Crystal	Space group	Case	Theory	Remark	Result
Pd2Si (dipalladium silicide)	P-62m, No. 189	(10-10) face, outer planes as cut: Pd/Si/Pd/Pd at depths of 0.0/0.4/0.7/1.9 Å	optB88-vdW//rev-vdW-DF2	not checked against measurements	surface energy 1.85 J/m2
Pca2_1 Hf0.5Zr0.5O2 (010) slab in vacuum (6 cation layers)	-	c is the polar axis, cation planes alternate between Hf and Zr, 2×1 surface unit cell, nothing adsorbed	PBEsol on r²SCAN+rVV10 geometries	not checked against measurements	surface energy (mean of both faces) 1.64 J/m2; energy relative to the bulk monoclinic (P21/c) phase 508.4 meV per cation; energy of the crystal that it was cut from relative to the bulk monoclinic (P21/c) phase 55.2 meV per cation; magnitude of the difference between its faces' vacuum levels 0.00 eV